At the MACE-MPA-0 (machine-learned potential) level, monoclinic CN2Ta2Zr (space group Pm) shows a frequency of the highest optical mode at Γ in the computed cell of 544.0 cm-1. At the HSE06 level, tetragonal FeP2PtSr (space group I-4m2) shows a bulk modulus K of 99 GPa. According to PBEsol, orthorhombic N3ScW (space group Pmc2_1) has a transverse wave speed cT in a polycrystalline solid of 3.029 km s⁻¹ and a Debye characteristic temperature from elastic data of 445.9 K. At the HSE06 level, tetragonal F4La2S2Sr (space group I4/mmm) ((001) in-plane biaxial strain of +0.5%) shows an εzz (z normal to the (001) plane) of -0.442 %.